Computed values

* indium monosulfide, atomically thin sheet: PBE ionization energy 6.34 eV
* chalcopyrite zinc tin phosphide, under uniaxial strain of -3% in the [001] direction: GLLB-SC computed smallest direct gap 1.603 eV; vs experiment: unstrained ZnSnP2 (I-42d): band gap 1.66 eV